MoCuSe4 (space group P1, No. 1) (ordering with P1 symmetry, 67% of pairs unlike) was studied in optPBE-vdW (remark: doubtful: it includes the strain energy of another functional's geometry), where its energy relative to the P-1 order with 0% unlike pairs equals 31.63 meV/atom.
Sr2TeCl2 (space group R-3m, No. 166) (at the lattice parameters of Sr2TeBr2) was studied in LDA, where its computed band gap equals 2.74 eV.
Within PBEsol, CuAuSb (space group F-43m, No. 216) is found to have a density of states within about 0.2 eV of the Fermi level of 0.331 states/eV per atom and a mean Fermi velocity of 9.560 10⁵ m/s.
Within r²SCAN, WCs2F5 (space group P4/mmm, No. 123) (remark: doubtful: a missing or small moment may come from starting with too little spin, or none) is found to have a computed band gap of 0.00 eV.
Within HSE06@PBE, SiGeO4 (space group Cmmm) is found to have a computed smallest direct gap of 5.184 eV.
Within LDA+U, ordered Cd0.5Mg0.5O (space group I-42d, No. 122) is found to have a computed band gap of 1.14 eV.
C2H3AgClN (space group P21/m) was studied in rev-vdW-DF2, where its volume equals 13.5 Å³ per atom.
Within HSEsol, CaNa2Ge (space group Fm-3m, No. 225) is found to have a computed smallest direct gap of 0.330 eV, a hole mass (harmonic mean over directions) of 0.065 m_e, an elastic constant C11 of 26.63 GPa, an elastic constant C12 of 28.84 GPa and an elastic constant C44 of 35.59 GPa.
CO2 (space group Pnma, No. 62) (under 1 GPa pressure) was studied in r²SCAN, where its mean electron mass equals 0.75 electron masses.
Within r²SCAN, A15-type V3Ge (strained +5.4% in shear between [110] and [001]) is found to have a density of states within about 0.2 eV of the Fermi level of 1.289 states/eV per atom, an energy relative to the unstrained cell of 6.005 meV/atom and a shear stress of 3.145 GPa.
Within PET-OMat-S (machine-learned potential), Hf4FeCuP2 (space group Pm) (+2% uniaxial strain along [001]) is found to have a volume of 16.6 Å³ per atom.
Within r²SCAN+rVV10, Sn4CuAuNi2 (space group P312, No. 149) is found to have a density of states within about 0.4 eV of the Fermi level of 0.401 states/eV per atom and an energy relative to the P-3m1 order of 10.15 meV/atom.
NbMoRu2Co4 (space group Cmmm) was studied in SevenNet-0 (machine-learned potential), where its volume equals 12.9 Å³ per atom.
Within SevenNet-0 (machine-learned potential), ZrNI (space group P4/nmm, No. 129) (remark: doubtful: it includes the strain energy of another functional's geometry) is found to have an energy of formation of -1.42 eV per atom.
CrSr2O3H (space group Immm, No. 71) was studied in PBEsol (remark: not the ground state), where its volume equals 12.5 Å³ per atom.
Within r²SCAN, NbLaPb2O6 (space group C2/m, No. 12) is found to have a computed smallest direct gap of 2.455 eV.
Within SevenNet-0 (machine-learned potential), Pt2Pd3Fe3 (space group Pmmm, No. 47) is found to have a shear modulus (Hill average) of 53.35 GPa, a Young's modulus (Hill average) of 142.8 GPa, a Poisson's ratio (Hill average) of 0.338, a longitudinal speed of sound in a polycrystal of 4.120 km/s, a transverse speed of sound in a polycrystal of 2.038 km/s and an elastic Debye temperature of 281.4 K.
Within r²SCAN, SnZrSe2S2 (space group P-4, No. 81) ((110) biaxial strain, ε = +0.8%) is found to have an energy relative to the unstrained cell of 0.264 meV/atom and a mean in-plane stress, positive in tension of 0.209 GPa.
CaTe (space group Pm-3m, No. 221) was studied in r²SCAN, where its energy of formation equals -1.56 eV per atom. Experimentally, CaTe (Fm-3m) has a formation enthalpy of -63 kcal/mol.
SiP (space group C2/m, No. 12) was studied in rev-vdW-DF2, where its energy of formation equals -0.15 eV per atom. In the lab, SiP (Cmc21) shows a formation enthalpy of -61.9 kJ/mol (298 K).
Within PBEsol, HgNaSe (space group C2/m, No. 12) is found to have a lattice constant a of 7.322 Å, a lattice constant b of 5.363 Å, a lattice constant c of 8.409 Å, a density of 6.098 g/cm³, a mean distance to the nearest neighbour of 2.630 Å and a β of the conventional cell of 93.65 °.
Within r²SCAN-L, ordered Si0.5Ge0.25Sn0.25 (space group P2/m, No. 10) ((010) biaxial strain, ε = +0.5%) is found to have a volume of 24.3 Å³ per atom.
In3Au3S3Te2Se (space group Cm, No. 8) was studied in HSE06 (remark: doubtful: this method may have relaxed the cell to another structure than the given one), where its energy of formation equals -0.27 eV per atom.
Ga7P2As3Sb2 (space group Cm, No. 8) was studied in PET-OMat-S (machine-learned potential), where its energy of formation equals -0.27 eV per atom.